Calculated properties

Q: What does DFT-r2SCAN give for orthorhombic BiGe3O8 [Immm]?
A: The formation energy per atom is -1.4 eV/atom.

Task: estimate the DFT-r2SCAN result for tetragonal CoZnInGa [P4_2nm].
Answer: formation energy per atom -0.1 eV/atom

Task: estimate the DFT-r2SCAN result for trigonal Mg4HfN4 [P-3m1].
Answer: formation energy per atom -1.0 eV/atom

Task: estimate the DFT-r2SCAN result for hexagonal LiZrSe2 [P6_3/mmc].
Answer: formation energy per atom -1.6 eV/atom